Simulation summary

Q: What does DFT-r2SCAN give for LaCuIn3 [I4mm]?
A: The a-axis lattice constant is 4.559 Å, the c-axis length is 11.51 Å, the volumetric mass density is 7.589 g/cm³ and the average nearest-neighbor distance is 2.735 Å.